An O atom (neighbours In at 2.08 Å (which has 4 O), In at 2.18 Å (5 O), In at 2.28 Å (6 O), In at 2.33 Å (5 O); 2.65 Å from the defect) at an O vacancy (charge +2; the missing O was bonded to 3 In and 1 Ga; nearest metals In at 1.7 Å, Ga at 2.5 Å, In at 2.5 Å, In at 2.6 Å and Zn at 3.0 Å) in amorphous InGaZnO4 of low density (5.53 g/cm³) was studied in HSE06 ΔSCF on r2SCAN geometries (remark: not checked against measurements; a learned potential made the glass; includes a lasting rearrangement of the glass; without the cell's charged background, about 0.2 eV higher per unit of positive charge), where its core-level O 1s binding-energy shift (relative to its element's mean in the defect-free film) equals -0.08 eV.